Simulation summary

an O vacancy near the interface of orthorhombic HfO2(100) on amorphous SiO2, 4.5 Å into the orthorhombic HfO2 from interface 2, at a site bonded to 3 Hf
functional: HSE06 hybrid DFT
remark: one site in one model; this method missed its lab check
E_t − E_v (+1/0), a-SiO2: 4.44 eV
CTL (+1/0) depth below the a-SiO2 CBM: 3.03 eV
ε(0/-2) above the valence band of orthorhombic-phase HfO2: 5.33 eV
adiabatic (0/-2) trap level below the orthorhombic HfO2 conduction band: 0.70 eV
E_t − E_v (0/-2), a-SiO2: 5.74 eV
CTL (0/-2) depth below the a-SiO2 CBM: 1.74 eV